Simulation summary

We ran ωB97M-V/SMD//B3LYP-D4 with no outer waters on the [WO₂(C₆H₅O₇)(OH)]²⁻ dianion in the aqueous phase (distorted octahedral, singlet, ligand bound by 1 alcohol O and 2 carboxyl O, protonated at carboxyl O; ligand, in any protonation state: citrate) and found that its Wiberg bond order from W to the ligand's alcohol O is 0.70, its lowest Wiberg bond order from W to the ligand's carboxyl O is 0.26, its highest Wiberg bond order from W to the ligand's carboxyl O is 0.29, its lowest Wiberg bond order from W to oxo is 1.58, its highest Wiberg bond order from W to oxo is 1.60 and its Wiberg bond order from W to hydroxide is 0.76.
We ran ωB97M-V/SMD//B3LYP-D4 with no outer waters on aqueous [WO(C2H2O3)(OH)2(H2O)] (distorted octahedral, singlet, ligand bound by 1 alcohol O and 1 carboxyl O; ligand, in any protonation state: glycolate) and found that its Wiberg bond order from W to the ligand's alcohol O is 0.82, its Wiberg bond order from W to the ligand's carboxyl O is 0.51, its Wiberg bond order from W to oxo is 1.80, its lowest Wiberg bond order from W to hydroxide is 0.89, its highest Wiberg bond order from W to hydroxide is 0.91 and its Wiberg bond order from W to water is 0.19.